Task: estimate the r2SCAN result for a neutral O vacancy in Ca2Ni2O5 in Pbam (O-rich).
Answer: defect formation energy 0.92 eV

Q: What does r2SCAN give for a neutral nitrogen vacancy (VN) in RbB₄CN₃ in #15 (N-rich limit)?
A: The defect formation energy is 6.94 eV.

Task: estimate the r2SCAN result for a neutral aluminum vacancy (VAl) in MAX-phase chromium aluminium carbide (Al-rich limit).
Answer: defect formation energy 2.69 eV

Task: estimate the r2SCAN+rVV10 result for a neutral cadmium vacancy (VCd) in CdSc₂Te₄ in #227 (Cd-rich limit).
Answer: defect formation energy 1.78 eV

Q: What does r2SCAN+rVV10 give for a neutral oxygen vacancy (VO) in SrLaMgFeO₆ in #8 (O-rich limit)?
A: The defect formation energy is 2.35 eV.

Q: What does r2SCAN+rVV10 give for a neutral selenium vacancy (VSe) in Pt₂AuSe₆ in #12 (Se-rich limit)?
A: The defect formation energy is 0.48 eV.

Q: What does r2SCAN give for a neutral oxygen vacancy (VO) in K₃Sr₅Ge₄Ta₄O₂₄ in #215 (O-rich limit)?
A: The defect formation energy is 4.56 eV.

Q: What does HSE06 give for a neutral selenium vacancy (VSe) in Sc₂AlSiSe₄ in #164 (Se-rich limit)?
A: The defect formation energy is 3.89 eV.

Q: What does r2SCAN give for a neutral hafnium vacancy (VHf) in Hf₁₂O₂₃ in #1 (Hf-rich limit)?
A: The defect formation energy is 4.04 eV.

Q: What does r2SCAN+rVV10 give for a neutral selenium vacancy (VSe) in Al₂Ge₃Se₂ in #166 (Se-rich limit)?
A: The defect formation energy is 4.20 eV.

Q: What does r2SCAN give for a neutral nickel vacancy (VNi) in Sc₇Co₁₂Ni₅ in #215 (Ni-rich limit)?
A: The defect formation energy is 1.55 eV.

Task: estimate the r2SCAN result for a neutral platinum vacancy (VPt) in NP-LaPtSn (Pt-rich limit).
Answer: defect formation energy 2.50 eV

Task: estimate the r2SCAN result for a neutral Ni vacancy in NbNiP in Pnma (Ni-rich).
Answer: defect formation energy 0.85 eV

Q: What does r2SCAN+rVV10 give for a neutral tellurium vacancy (VTe) in RuTeS in #61 (Te-rich limit)?
A: The defect formation energy is 3.93 eV.

Task: estimate the r2SCAN result for a neutral platinum vacancy (VPt) in Pt₅Ga₃ in #55 (Pt-rich limit).
Answer: defect formation energy 0.72 eV

Task: estimate the r2SCAN result for a neutral nitrogen vacancy (VN) in Li₇Zr₄N₇ in #156 (N-rich limit).
Answer: defect formation energy 3.68 eV

Q: What does r2SCAN+U give for a neutral oxygen vacancy (VO) in MgAl₂TiO₆ in #146 (O-rich limit)?
A: The defect formation energy is 6.78 eV.

Q: What does r2SCAN give for a neutral copper vacancy (VCu) in Y₄CuAu₃Si₄ in #194 (Cu-rich limit)?
A: The defect formation energy is 1.46 eV.

Q: What does r2SCAN+rVV10 give for a neutral selenium vacancy (VSe) in CdThSe₃ in #63 (Se-rich limit)?
A: The defect formation energy is 2.87 eV.

Q: What does HSE06 give for a neutral oxygen vacancy (VO) in GaAlO₃ in #161 (O-rich limit)?
A: The defect formation energy is 5.67 eV.

Task: estimate the PBEsol result for a neutral copper vacancy (VCu) in Th₂CuAu₃ in #191 (Cu-rich limit).
Answer: defect formation energy 1.03 eV

Q: What does r2SCAN+rVV10 give for a neutral silver vacancy (VAg) in Ag₂S₃ in #43 (Ag-rich limit)?
A: The defect formation energy is -0.17 eV.

Task: estimate the r2SCAN result for a neutral nitrogen vacancy (VN) in CaInN in #51 (N-rich limit).
Answer: defect formation energy -0.35 eV

Q: What does r2SCAN give for a neutral selenium vacancy (VSe) in Sr₃Cd₂P₂Se₂ in #166 (Se-rich limit)?
A: The defect formation energy is 5.13 eV.